When Al2InGaO6 (space group R3) (using the Sc2InGaO6 cell parameters) is calculated with HSEsol, the calculated smallest direct gap is 3.632 eV.
We ran SevenNet-0 (machine-learned potential) on Nb7Cu6 (space group R-3m) and found that its elastic constant C44 is 37.72 GPa, its VRH Poisson's ratio is 0.388, its longitudinal wave speed c_L in a polycrystal is 5.070 km/s, its transverse wave speed c_T in a polycrystalline solid is 2.171 km/s and its Θ_D (elastic) is 295.1 K.
When 4H-SiC (biaxially strained by +0.75% in the (0001) plane) is calculated with HSE06@PBE, the calculated smallest direct gap is 4.434 eV. Experimentally, unstrained SiC (cubic, F-43m) has a smallest direct gap of 6.0 eV (300 K).
When Sn2SSe (space group Pmn2_1) is calculated with LDA, the lowest optical-branch frequency at the BZ center (negative for an imaginary mode) is 38.77 cm⁻¹.
We ran PBEsol on InGa4AlP6 (space group P3m1) (using the InGa4AlAs6 cell parameters) and found that its electron band mass is 0.06 m₀.
When SnHfSi2O8 (space group Pmmm) is calculated with MACE-MPA-0 (machine-learned potential), the ΔE_f is -2.53 eV atom⁻¹.
When SiGe (space group P63/mmc) is calculated with WC (remark: doubtful: it includes the strain energy of another functional's geometry), the ΔE (vs. P3m1 phase) is 274.4 meV per atom.
We ran LDA on NbS (space group F-43m) (remark: doubtful: it includes the strain energy of another functional's geometry) and found that its ΔE (vs. P-6m2 phase) is 747.1 meV per atom.